Calculations on AgGaGeS4 in P1 with strained cells' stresses (r2SCAN) yield a longitudinal elastic stiffness given to AMSET of 57 GPa.
With r2SCAN+rVV10, we obtain for SrBiO2I in Cmcm a mass per unit volume of 6.66 g/cm^3, a decomposition energy (negative if stable) of -102 meV atom⁻¹ and a cohesion energy of 4.39 eV/atom.
With r2SCAN+rVV10, we obtain for a (001) slab of Ag₅Te₄ in I4/m a vacuum work function of 4.93 eV.
Calculations on orthorhombic LiGaS₂ with r2SCAN+rVV10 yield a formation energy from the elements of -1.19 eV/atom.
Calculations on SrNb2O4 in Pbcm with HSE06 with spin-orbit coupling where it matters, at 300 K yield a density of states effective mass of holes calculated with the HSE06 hybrid functional of 0.64 m_0.
Calculations on LaC in I4/mmm with DFT-r2SCAN yield a V/N of 20.4 A^3/atom.
Calculations on K₄Au₆S₅ in P-62c with r2SCAN+rVV10 yield a modulus of elasticity in shear of 9 GPa and a Young's modulus of elasticity of 25 GPa.
Calculations on HfZr2C3 in Immm with DFT-r2SCAN yield a modulus of elasticity in shear of 179.3 GPa and a Young's modulus of elasticity of 429 GPa.